hexagonal W3Cr2N5 (space group P-6m2), titanium dopant on a tungsten site (TiW) (site 2 of 2), 1 in every 12 substituted
functional: DFT-LDA
mean density of states in a window of roughly ±0.4 eV centred on EF: 0.643 states/eV per atom

orthorhombic Ti8Nb8Mo15Pb (space group Immm)
functional: DFT (r2SCAN)
mean density of states in a window of roughly ±0.4 eV centred on EF: 1.021 states/eV per atom